Calculated properties

| Crystal | Symmetry | Theory | Formation enthalpy [eV per atom] |
|---|---|---|---|
| ordered Ta0.25Nb0.75N | P-6m2 | DFT (r2SCAN) | -1.34 |
| RhMo2Te4 | P-1 | r²SCAN+rVV10 | -0.34 |